monoclinic HfO2 (No. 14), substitutional Ru on the Hf site, most stable geometry for each charge state
functional: DD-r2SCAN
remark: the supercell may bias an open shell's anisotropy; not checked against measurements
lowest principal value of the elastic dipole (positive if it expands the crystal) (charge +1, Fermi level at the valence band top): -13.7 eV
middle principal value of the elastic dipole (positive if it expands the crystal) (charge +1, Fermi level at the valence band top): -3.5 eV
highest principal value of the elastic dipole (positive if it expands the crystal) (charge +1, Fermi level at the valence band top): 3.3 eV

beta-SiC, C monovacancy next to substitutional N on the C site, most stable geometry for each charge state
functional: HSE06
remark: not checked against measurements
lowest principal value of the elastic dipole (positive if it expands the crystal) (charge +1, Fermi level at the valence band top): -16.1 eV
middle principal value of the elastic dipole (positive if it expands the crystal) (charge +1, Fermi level at the valence band top): -14.3 eV
highest principal value of the elastic dipole (positive if it expands the crystal) (charge +1, Fermi level at the valence band top): 7.7 eV

ZrSiO4 (I41/amd), vacancy of O, in its lowest form at each charge
functional: DD-r2SCAN
remark: not checked against measurements
lowest principal value of the elastic dipole (positive if it expands the crystal) (charge +2, Fermi level at the valence band top): -4.8 eV
middle principal value of the elastic dipole (positive if it expands the crystal) (charge +2, Fermi level at the valence band top): 1.8 eV
highest principal value of the elastic dipole (positive if it expands the crystal) (charge +2, Fermi level at the valence band top): 12.8 eV

cubic BN, substitutional Cu on the B site, most stable geometry for each charge state
functional: HSE06
remark: not checked against measurements
lowest principal value of the elastic dipole (positive if it expands the crystal) (charge -1, Fermi level at the valence band top): 18.8 eV
middle principal value of the elastic dipole (positive if it expands the crystal) (charge -1, Fermi level at the valence band top): 26.3 eV
highest principal value of the elastic dipole (positive if it expands the crystal) (charge -1, Fermi level at the valence band top): 26.3 eV

β-Ga2O3, N interstitial, lowest-energy structure on the migration pathway
functional: PBEsol
remark: a rival form or path lies close; not checked against measurements
lowest principal value of the elastic dipole (positive if it expands the crystal) (charge +3, Fermi level at the valence band top): 4.9 eV
middle principal value of the elastic dipole (positive if it expands the crystal) (charge +3, Fermi level at the valence band top): 8.5 eV
highest principal value of the elastic dipole (positive if it expands the crystal) (charge +3, Fermi level at the valence band top): 20.0 eV

Ru, In on a lattice site
functional: PBEsol
remark: this method missed its lab check
lowest principal value of the elastic dipole (positive if it expands the crystal): 10.5 eV
middle principal value of the elastic dipole (positive if it expands the crystal): 10.5 eV
highest principal value of the elastic dipole (positive if it expands the crystal): 15.7 eV

MgO, Ni interstitial, lowest-energy structure on the migration pathway
functional: PBEsol
remark: not checked against measurements
lowest principal value of the elastic dipole (positive if it expands the crystal) (charge 0): 13.3 eV
middle principal value of the elastic dipole (positive if it expands the crystal) (charge 0): 21.0 eV
highest principal value of the elastic dipole (positive if it expands the crystal) (charge 0): 35.0 eV

cuprite (Cu2O), H interstitial next to substitutional Cl on the O site, most stable geometry for each charge state
functional: HSE06
remark: the supercell may bias an open shell's anisotropy; not checked against measurements
lowest principal value of the elastic dipole (positive if it expands the crystal) (charge -1, Fermi level at the valence band top): -2.9 eV
middle principal value of the elastic dipole (positive if it expands the crystal) (charge -1, Fermi level at the valence band top): 1.0 eV
highest principal value of the elastic dipole (positive if it expands the crystal) (charge -1, Fermi level at the valence band top): 5.2 eV